DFT results

Within PBE+D3(BJ), ZnCuCe [Imm2, orthorhombic] (remark: doubtful: it includes the strain energy of another functional's geometry) is found to have a formation energy of -0.16 eV per atom.